Calculated properties

gas-phase reaction InMe(NMe2)2 → InMe(NMe2) + NMe2; a collision-limit estimate on PBE0-D3(BJ) (remark: not checked against measurements); common logarithm of an upper bound on the high-pressure-limit rate constant in s⁻¹ at 200 °C -5.7; common logarithm of an upper bound on the high-pressure-limit rate constant in s⁻¹ at 300 °C -1.3; common logarithm of an upper bound on the high-pressure-limit rate constant in s⁻¹ at 400 °C 1.8
gas-phase reaction Zr(NMe2)4(NHMe2) → Zr(NMe2)4 + HNMe2; a collision-limit estimate on PBE0-D3(BJ) (remark: not checked against measurements; at the collision or kT/h limit); common logarithm of an upper bound on the high-pressure-limit rate constant in s⁻¹ at 200 °C 13.0
the gas-phase reaction Ge(NMe2)3(OiPr) → Ge(NMe2)3 + OiPr; a collision-limit estimate on CCSD(T)//PBE0-D3(BJ) (remark: not checked against measurements); common logarithm of an upper bound on the high-pressure-limit rate constant in s⁻¹ at 200 °C -23.7; common logarithm of an upper bound on the high-pressure-limit rate constant in s⁻¹ at 300 °C -16.0; common logarithm of an upper bound on the high-pressure-limit rate constant in s⁻¹ at 400 °C -10.6
the gas-phase reaction GaCl(OiPr)2 → Ga(OiPr)2 + Cl; a collision-limit estimate on CCSD(T)//PBE0-D3(BJ) (remark: not checked against measurements); common logarithm of an upper bound on the high-pressure-limit rate constant in s⁻¹ at 200 °C -30.4; common logarithm of an upper bound on the high-pressure-limit rate constant in s⁻¹ at 300 °C -22.2; common logarithm of an upper bound on the high-pressure-limit rate constant in s⁻¹ at 400 °C -16.5